Calculated properties

crystal; space group; system; theory; result
Ti4NiPt; P4/mmm; 1 + 1 superlattice; PET-OMat-S (machine-learned potential); formation energy -0.49 eV per atom
TiCo; Pm-3m; -; MS-PBEl; "D(E) averaged from about 0.4 eV below to about 0.4 eV above E_F 0.638 states/eV per atom; spin polarization P close to the Fermi level 57.91 %; maximum spin magnetic moment on a single atom 1.295 μ_B"
SrH2S2; -; two-dimensional (2D) nanosheet, two layers, turned 180°, H over H; HSE06+D3; electron affinity (EA) 1.23 eV
Fe2Ni5Pd5; Pmmm; 1 + 1 superlattice; r2SCAN; volume per atom 12.8 Å³/atom